| formula | symmetry | case | theory | result |
|---|---|---|---|---|
| I1 In2 La2 | No. 194 | - | PBE | magnetization M 0.00 μB per atom |
| Sr3Mn2As2Te2 | R-3m | - | r2SCAN | largest site-resolved magnetic moment 4.15 μB; magnetisation μ0M 0.00 T; lowest energy among non-FM spin configurations, referenced to FM -243.4 meV per magnetic atom |
| Na2LiAuO2 | Ibam | - | HSE06+D3 | formation enthalpy -1.20 eV/atom |
| Cu1 O6 Pb2 Re1 | No. 2 | - | r2SCAN | cell volume per atom 17.6 Å³ per atom |
| Cl5 Li3 Mn1 | No. 10 | - | r²SCAN+U | mass density 2.31 g/cm³; formation energy ΔEcp relative to the most competing phases 67 meV/atom |
| Ba4 Li1 N7 W2 | No. 13 | - | r²SCAN+rVV10 | computed band gap Eg 2.34 eV |
| In1 K3 P2 | No. 72 | - | HSE06 | magnetization M 0.00 μB per atom |
| Al2 H2 Mg1 O5 | No. 12 | - | r²SCAN+D3 | computed band gap Eg 5.93 eV |
| lithium strontium orthosilicate | No. 121 | - | HSE06 | computed band gap Eg 6.94 eV |
| Co2NiPt | P4/mmm | - | r2SCAN | magnetization M 1.28 μB per atom |
| Cs2 I1 La1 O6 | No. 225 | - | PBE | cell volume per atom 17.0 Å³ per atom |
| Au3 Cs2 Rb1 | No. 164 | - | r2SCAN | formation enthalpy -0.28 eV/atom |
| Ca2 Fe1 O6 Tc1 | No. 14 | - | r2SCAN | cell volume per atom 11.2 Å³ per atom |
| Mn2 O4 Sr1 | No. 40 | double counting: following, kelvin: 600 | PBEsol+DMFT at 600 K | magnetic-ion contribution to the states at the poorer edge of the DMFT gap (0 if there is no gap or a wide band sets it) 66 % |
| K1 Rb1 S1 | No. 62 | - | r²SCAN+rVV10 | computed Eg^dir 2.89 eV |
| Fe1 Li1 Mo2 O8 | No. 12 | - | r²SCAN+U | formation enthalpy -1.95 eV/atom |